Computed values

With r2SCAN, we obtain for palladium lead telluride (Pd<sub>3</sub>Pb<sub>2</sub>Te<sub>2</sub>) (space group Pmmn) a density of 9.58 g/cm³, a cohesive energy of 3.62 eV/atom and a states at Fermi level of 0.227 per eV per atom. When it is measured, the density is 10.18 g/cm³ (pašavaite, calculated from X-ray cell).
Calculations on HgTeSe2 (space group C2/m) with rev-vdW-DF2 yield a density of 7.32 g/cm³ and an energy above competing phases of 3 meV/atom.
Calculations on molybdenum arsenide (Mo<sub>2</sub>As<sub>3</sub>) (space group C2/m) with r2SCAN yield a density of 7.93 g/cm³, an energy above competing phases of -18 meV/atom, a cohesive energy of 4.27 eV/atom and a states at Fermi level of 0.36 per eV per atom.
With r2SCAN, we obtain for La<sub>3</sub>Pd<sub>5</sub> intermetallic (space group Cmcm) a density of 8.90 g/cm³, an energy above competing phases of 40 meV/atom, a cohesive energy of 4.88 eV/atom and a states at Fermi level of 0.45 per eV per atom.
With r2SCAN, we obtain for Sr2ScSbO6 (space group P21/c) a density of 5.58 g/cm³, an energy above competing phases of -94 meV/atom and a cohesive energy of 5.69 eV/atom. In experiments on Sr2ScSbO6 (tetragonal), the density is 5.49 g/cm³.
Calculations on barite (BaSO<sub>4</sub>) with r2SCAN+rVV10 yield a density of 4.55 g/cm³, an energy above competing phases of -161 meV/atom and a cohesive energy of 5.30 eV/atom. Experiment gives it a density of 4.5 g/cm³ (barite, pure) and a cohesive energy of 2929 kJ/mol (298 K, standard enthalpy of atomisation).
With r2SCAN+rVV10, we obtain for L21 InCu$_2$Ho a density of 9.76 g/cm³, an energy above competing phases of 30 meV/atom and a states at Fermi level of 0.32 per eV per atom.
With r2SCAN+rVV10, we obtain for chalcopyrite MgSiP<sub>2</sub> (space group I-42d) a density of 2.30 g/cm³, an energy above competing phases of -77 meV/atom and a cohesive energy of 3.96 eV/atom. Experiment gives it a density of 2.29 g/cm³ (chalcopyrite, from lattice constants).